Computed values

Compound  Space group  System  Theory  Result  observed
Zn₂AuSbO₆  P1̄  -  r²SCAN+rVV10  volumetric mass density 7.69 g cm⁻³; decomposition energy (negative if stable) 82 meV per atom; cohesive energy 3.94 eV/atom  -
AgZnInSe₃  Cm  -  r²SCAN+rVV10  volumetric mass density 5.64 g cm⁻³; decomposition energy (negative if stable) 18 meV per atom; cohesive energy 3.19 eV/atom  -
Hf₃InN  Cmcm  -  r2SCAN  volumetric mass density 12.47 g cm⁻³; decomposition energy (negative if stable) -32 meV per atom; cohesive energy 6.22 eV/atom; density of states at the Fermi level 0.41 per eV per atom  -
SbF3  P4212  no spin  r2SCAN  volumetric mass density 3.34 g cm⁻³; cohesive energy 3.71 eV/atom  SbF3 (Ama2): cohesive energy 3.66 eV per atom (heats of formation); SbF3 (orthorhombic, Ama2): density 4.38 g/cm³ (298 K)
Y₆O₈(O₂)  C2/m  -  r2SCAN  volumetric mass density 5.33 g cm⁻³; decomposition energy (negative if stable) 64 meV per atom; cohesive energy 6.89 eV/atom  -
LaHfO  P2₁/m  -  r2SCAN  volumetric mass density 9.72 g cm⁻³; decomposition energy (negative if stable) 36 meV per atom; cohesive energy 6.39 eV/atom; density of states at the Fermi level 0.52 per eV per atom  -
Ga₅Si  P1̄  -  r2SCAN  volumetric mass density 5.31 g cm⁻³; decomposition energy (negative if stable) 39 meV per atom; cohesive energy 3.10 eV/atom; density of states at the Fermi level 0.19 per eV per atom  -
ordered CrAs₀.₅P₀.₅  P2₁/m  treated as non-magnetic  r2SCAN  volumetric mass density 6.72 g cm⁻³; density of states at the Fermi level 0.761 per eV per atom  -
Ca₂FeN₃  C2/c  -  r2SCAN  volumetric mass density 3.69 g cm⁻³; decomposition energy (negative if stable) 18 meV per atom; cohesive energy 4.62 eV/atom  -
LaYMo2N6  P1  -  r2SCAN  volumetric mass density 4.99 g cm⁻³; decomposition energy (negative if stable) 52 meV per atom; cohesive energy 5.86 eV/atom  -
CdGaBiSe  R3m  -  r²SCAN+D4  volumetric mass density 6.50 g cm⁻³; decomposition energy (negative if stable) 18 meV per atom; density of states at the Fermi level 0.01 per eV per atom  -
CoSnF₄  P2₁  -  r²SCAN+U+rVV10  volumetric mass density 4.93 g cm⁻³; decomposition energy (negative if stable) 19 meV per atom  -
AgSi3As5  C2/m  -  r²SCAN+rVV10  volumetric mass density 4.54 g cm⁻³; decomposition energy (negative if stable) 34 meV per atom; cohesive energy 3.72 eV/atom  -
ZnGaPO  P2₁  treated as non-magnetic  r²SCAN+rVV10  volumetric mass density 4.73 g cm⁻³; cohesive energy 3.83 eV/atom  -
Zr2SiN4  Pnma  -  r2SCAN  volumetric mass density 5.17 g cm⁻³; cohesive energy 6.63 eV/atom  -
Ru₂O₂(SO₄)  Pnma  -  r²SCAN+rVV10  volumetric mass density 5.42 g cm⁻³; decomposition energy (negative if stable) 239 meV per atom; cohesive energy 4.72 eV/atom  -